According to LDA+U, the (110) facet of V₃CaO₈ (space group C2/m) (9.3 Å thick film) has a magnetic moment per atom of 0.08 μB per atom.